Simulation summary

Compound & Symmetry & Theory & ε(0) \\
\hline
diindium pentatelluride & #12 & r²SCAN and r²SCAN+rVV10 & 55 \\